[PBEsol+D3(BJ)] Mg3Zn2SSe4 [C2] (remark: doubtful: it includes the strain energy of another functional's geometry): energy of mixing ΔE_mix (reference states: Zn5SSe4 and Mg5SSe4, both in space group I-4) = 14.08 meV per atom